First-principles data

Calculations on Zn on Ti's site in anatase TiO2 (space group I41/amd) (net spin 1 μB at charge -1 and 0 μB at charge -2) with DFT (r2SCAN) (remark: one charge is never the lowest (negative U); such barriers missed their lab check, and real ones can be far lower) yield a classical capture barrier from the configuration-coordinate curves (electron capture at charge -1) of 0.19 eV.
Calculations on Ge on the Hf site (GeHf) in ordered Hf0.5Zr0.5O2 (space group #7) (total magnetic moment 0 μB for q = 0 and 1 μB for q = -1) with hybrid DFT (HSE06) (remark: one charge is never the lowest (negative U); one vibration describes it poorly; the host also self-traps holes; such barriers missed their lab check, and real ones can be far lower) yield a classical capture barrier from the configuration-coordinate curves (hole capture at charge -1) of 2.44 eV.
Calculations on F on O's site in Si2N2O (space group Cmc21) (net spin 1 μB at charge 0 and 0 μB at charge -1, in a metastable form at charge 0) with DD-r²SCAN (remark: one charge is never the lowest (negative U); it has rearranged away from the named sites; one vibration describes it poorly; such barriers missed their lab check, and real ones can be far lower) yield a classical capture barrier from the configuration-coordinate curves (electron capture at charge 0) of 0.17 eV, a Marcus capture barrier (electron capture at charge 0) of 0.09 eV and a Marcus capture barrier (hole capture at charge -1) of 0.14 eV.
Calculations on Al on Si's site next to Al on Si's site in 4H-SiC (space group P63mc) (on the hexagonal site of Si and the hexagonal site of Si, net spin 1 μB at charge -1 and 0 μB at charge -2) with HISS (remark: the pair isn't bound at some charges; from an extrapolated curve; such barriers missed their lab check, and real ones can be far lower) yield a classical capture barrier from the configuration-coordinate curves (hole capture at charge -2) of 0.35 eV.
With hybrid DFT (HSE06), we obtain for a vacancy of Ge in α-quartz GeO2 (space group P3121) (net spin 1 μB at charge -3 and 0 μB at charge -4) (remark: one charge is never the lowest (negative U); an unsure charge correction; the carrier changes its orbital on the way; one vibration describes it poorly; such barriers missed their lab check, and real ones can be far lower) a classical capture barrier from the configuration-coordinate curves (electron capture at charge -3) of 0.01 eV.
Calculations on Te on the O site (TeO) in α-Al2O3 (total magnetic moment 0 μB for q = +2 and 1 μB for q = +1) with DFT (r2SCAN) (remark: such barriers missed their lab check, and real ones can be far lower) yield a classical capture barrier from the configuration-coordinate curves (electron capture at charge +2) of 1.28 eV, a Marcus capture barrier (electron capture at charge +2) of 1.21 eV, a classical capture barrier from the configuration-coordinate curves (hole capture at charge +1) of 0.31 eV and a Marcus capture barrier (hole capture at charge +1) of 0.16 eV.
Calculations on Ti on the Hf site (TiHf) in zircon-type HfSiO4 (total magnetic moment 1 μB for q = -1 and 2 μB for q = -2) with DFT (r2SCAN) (remark: from an extrapolated curve; such barriers missed their lab check, and real ones can be far lower) yield a classical capture barrier from the configuration-coordinate curves (electron capture at charge -1) of 0.07 eV and a Marcus capture barrier (electron capture at charge -1) of 0.08 eV.
With HISS, we obtain for an aluminum–nitrogen divacancy (VAl–VN) in 2H-AlN (total magnetic moment 0 μB for q = +2 and 1 μB for q = +1) (remark: the spin is unsure; may be a broken-symmetry spin state; from an extrapolated curve; such barriers missed their lab check, and real ones can be far lower) a classical capture barrier from the configuration-coordinate curves (hole capture at charge +1) of 0.24 eV.
Calculations on C on Si's site next to Ti on Si's site in β-Si3N4 (space group P63/m) (net spin 0 μB at charge 0 and 1 μB at charge -1, in a metastable form at charge -1) with DFT (r2SCAN) (remark: such barriers missed their lab check, and real ones can be far lower) yield a classical capture barrier from the configuration-coordinate curves (electron capture at charge 0) of 0.59 eV, a Marcus capture barrier (electron capture at charge 0) of 0.48 eV, a classical capture barrier from the configuration-coordinate curves (hole capture at charge -1) of 2.25 eV and a Marcus capture barrier (hole capture at charge -1) of 2.08 eV.
With HISS, we obtain for Nb on the Mg site (NbMg) in rock-salt MgO (total magnetic moment 0 μB for q = +3 and 1 μB for q = +2) (remark: the carrier changes its orbital on the way; from an extrapolated curve; such barriers missed their lab check, and real ones can be far lower) a classical capture barrier from the configuration-coordinate curves (electron capture at charge +3) of 2.32 eV.
Calculations on In on Hf's site in HfO2 (space group Pca21) (net spin 1 μB at charge 0 and 0 μB at charge -1) with DD-r²SCAN (remark: the same atoms are lower as another defect; from an extrapolated curve; such barriers missed their lab check, and real ones can be far lower) yield a classical capture barrier from the configuration-coordinate curves (hole capture at charge -1) of 0.00 eV and a Marcus capture barrier (hole capture at charge -1) of 0.01 eV.
With hybrid DFT (HSE06), we obtain for the Zn-Co pair (Zn_Si–Co_i) in diamond cubic Si (space group #227) (total magnetic moment 1 μB for q = 0 and 2 μB for q = -1) (remark: the spin is unsure; the carrier changes its orbital on the way; from an extrapolated curve; such barriers missed their lab check, and real ones can be far lower) a classical capture barrier from the configuration-coordinate curves (electron capture at charge 0) of 0.83 eV.
Calculations on the C-H pair (C_O–H_i) in bixbyite In2O3 (total magnetic moment 0 μB for q = +3 and 1 μB for q = +2, metastable configuration at q = +3) with hybrid DFT (HSE06) (remark: it has rearranged away from the named sites; one charge is never the lowest (negative U); the host also self-traps holes; such barriers missed their lab check, and real ones can be far lower) yield a classical capture barrier from the configuration-coordinate curves (hole capture at charge +2) of 0.01 eV.
Calculations on Ge on the Y site (GeY) in cubic Y2O3 (space group #206) (6-fold O-coordinated Y site, mean distance 2.28 Å, total magnetic moment 0 μB for q = +1 and 1 μB for q = 0) with DFT (r2SCAN) (remark: one charge is never the lowest (negative U); the carrier changes its orbital on the way; one vibration describes it poorly; the host also self-traps holes; such barriers missed their lab check, and real ones can be far lower) yield a classical capture barrier from the configuration-coordinate curves (hole capture at charge 0) of 0.54 eV.
Calculations on O on the F site (OF) in CaF2 (space group #225) (total magnetic moment 1 μB for q = 0 and 0 μB for q = -1) with HISS (remark: such barriers missed their lab check, and real ones can be far lower) yield a classical capture barrier from the configuration-coordinate curves (electron capture at charge 0) of 1.36 eV, a Marcus capture barrier (electron capture at charge 0) of 1.42 eV and a Marcus capture barrier (hole capture at charge -1) of 1.24 eV.
Calculations on Ni on the La site (NiLa) in A-type La2O3 (total magnetic moment 5 μB for q = +2 and 4 μB for q = +1) with HISS (remark: the same atoms are lower as another defect; the spin is unsure; from an extrapolated curve; such barriers missed their lab check, and real ones can be far lower) yield a classical capture barrier from the configuration-coordinate curves (electron capture at charge +2) of 2.41 eV.
Calculations on interstitial B in BN (space group F-43m) (net spin 0 μB at charge +1 and 1 μB at charge 0, in a metastable form at charge +1) with hybrid DFT (HSE06) (remark: the carrier changes its orbital on the way; one vibration describes it poorly; from an extrapolated curve; such barriers missed their lab check, and real ones can be far lower) yield a classical capture barrier from the configuration-coordinate curves (hole capture at charge 0) of 0.99 eV.
With DFT (r2SCAN), we obtain for the Ca-Cd pair (CaGa–CdGa) in hexagonal GaN (total magnetic moment 1 μB for q = -1 and 0 μB for q = -2, metastable configuration at q = -2) (remark: the pair isn't bound at some charges; from an extrapolated curve; such barriers missed their lab check, and real ones can be far lower) a classical capture barrier from the configuration-coordinate curves (hole capture at charge -2) of 0.33 eV.
With DFT (r2SCAN), we obtain for Tc on Ga's site in zinc-blende GaAs (space group F-43m) (net spin 1 μB at charge +1 and 0 μB at charge 0) (remark: such barriers missed their lab check, and real ones can be far lower) a classical capture barrier from the configuration-coordinate curves (electron capture at charge +1) of 2.39 eV, a classical capture barrier from the configuration-coordinate curves (hole capture at charge 0) of 0.00 eV and a Marcus capture barrier (hole capture at charge 0) of 0.00 eV.
Calculations on C on O's site next to interstitial Li in alpha-quartz SiO2 (space group P3221) (net spin 0 μB at charge +3 and 1 μB at charge +2) with DFT (r2SCAN) (remark: the same atoms are lower as another defect; one charge is never the lowest (negative U); the pair isn't bound at some charges; an unsure charge correction; such barriers missed their lab check, and real ones can be far lower) yield a classical capture barrier from the configuration-coordinate curves (hole capture at charge +2) of 0.12 eV and a Marcus capture barrier (hole capture at charge +2) of 0.12 eV.
With hybrid DFT (HSE06), we obtain for Ca on the Ga site (CaGa) in monoclinic Ga2O3 (6-fold O-coordinated Ga site, mean distance 2.00 Å, total magnetic moment 1 μB for q = 0 and 0 μB for q = -1) (remark: the host also self-traps holes; from an extrapolated curve; such barriers missed their lab check, and real ones can be far lower) a classical capture barrier from the configuration-coordinate curves (hole capture at charge -1) of 0.01 eV and a Marcus capture barrier (hole capture at charge -1) of 0.03 eV.
With HISS, we obtain for a vacancy on the P sublattice (VP) in zinc-blende GaP (space group #216) (total magnetic moment 1 μB for q = +2 and 0 μB for q = +1) (remark: one charge is never the lowest (negative U); such barriers missed their lab check, and real ones can be far lower) a classical capture barrier from the configuration-coordinate curves (hole capture at charge +1) of 0.03 eV and a Marcus capture barrier (hole capture at charge +1) of 0.02 eV.
With hybrid DFT (HSE06), we obtain for N on the O site (NO) in zircon (ZrSiO4) (total magnetic moment 2 μB for q = +3 and 1 μB for q = +2, metastable configuration at q = +2) (remark: one charge is never the lowest (negative U); the same atoms are lower as another defect; from an extrapolated curve; such barriers missed their lab check, and real ones can be far lower) a classical capture barrier from the configuration-coordinate curves (electron capture at charge +3) of 1.28 eV.
With DD-r²SCAN, we obtain for substitutional W (WC) in diamond (C) (total magnetic moment 1 μB for q = -1 and 0 μB for q = -2, metastable configuration at q = -1) (remark: from an extrapolated curve; such barriers missed their lab check, and real ones can be far lower) a classical capture barrier from the configuration-coordinate curves (electron capture at charge -1) of 1.73 eV.